orthorhombic Ir1 O4 Re1 [Cmmm] was studied in GGA-PBEsol, where its density equals 11.43 g/cm³ and its states at Fermi level equals 0.38 per eV per atom.
monoclinic Au2 K1 Na1 O4 [P2/m] was studied in r²SCAN+rVV10, where its density equals 7.40 g/cm³, its energy above competing phases equals 28 meV/atom and its cohesive energy equals 3.54 eV/atom.